Calculated properties

* Mo at the (20-21)[1-210] symmetric tilt boundary in hexagonal close-packed Ru, solute concentration per unit boundary area: 1.39 nm⁻²: DFT (r2SCAN) (remark: this method missed its lab check) segregation energy at the most favorable segregation site, referenced to the lowest-energy bulk Ru site (negative means segregation is favorable) -0.21 eV